First-principles data

NbRuCoAg (Pmmm), Au substituting for Co, 1 in 8 | optB88-vdW | density of states within about 0.4 eV of the Fermi level: 0.749 states/eV per atom | spin polarisation near the Fermi level: -37.41 % | net spin moment of the cell: 4.1 μB | largest spin moment on one atom: 0.836 μB